Mo2AlC (space group R3m), (11-20) face, 9.0 Å thick / HSE06 / theoretical band gap E_g 0.00 eV
La2Rh4ZnGe3 (space group C222), Si_Ge center (4-fold site), 1/9 substitution / r²SCAN / a-axis length 6.000 Å / unit-cell edge length b 6.001 Å / unit-cell parameter c 10.24 Å / mean dopant–neighbour distance over the 4 closest atoms 2.412 Å / change in cell volume per atom -0.430 %
KNaGe2As2 (space group P3m1), (11-20) face, 7.6 Å thick / PBEsol / ionization potential (IP) 3.18 eV
Mg6Si2N (space group Fm-3m), (111) surface, 19.5 Å film / BEEF-vdW / work function φ 4.07 eV
M-type GdTaO4 (space group C2/c), (110) face, 9.6 Å thick / HSEsol / magnetization M 1.17 Bohr magnetons per atom
scheelite-type YVO4 (space group I4_1/a) / B1WC / theoretical maximum gap around the Fermi energy 4.242 eV / theoretical HOMO-LUMO gap 4.242 eV; vs measured: YVO4 (I41/amd): band gap = 3.8 eV
HfV6Ge6 (space group P6/mmm), (10-11) face, 7.8 Å thick / r²SCAN / work function φ 4.45 eV
Cu2SiTe4 (space group P-42m), Pd substituting for Cu, 1 in 8 / HSE06 / DOS near E_F (about ±0.4 eV) 0.496 states/eV per atom
BaPt4Si4 (space group I4/m), (100) face, 16.9 Å thick / optPBE-vdW / work function φ 4.41 eV
Fr2MoOCl5 (space group I4mm), (100) face, 14.5 Å thick / r²SCAN / magnetization M 0.11 Bohr magnetons per atom
Ti5Nb5Si6 (space group Cm) / r²SCAN / a-axis length 7.396 Å / unit-cell edge length b 13.19 Å / unit-cell parameter c 5.100 Å
Cs2PtSSe (space group Imm2) / SevenNet-0 (machine-learned potential) / bulk modulus K 30 GPa
Au4Ag3Al (space group P4/mmm), (110) face, 10.5 Å thick / optB88-vdW / work function φ 4.88 eV
Ba2SrSnTe4 (space group Amm2) / r²SCAN / average electron effective mass 0.61 m_0
Li2ZrO3 (space group Cmmm), (010) face, 4.7 Å thick / HSE12s / electron affinity 1.54 eV
La2Y2O (space group P4/mmm), V_O⁰ center, 30 atoms per supercell, pure elements as reference / PBEsol / defect formation energy 6.49 eV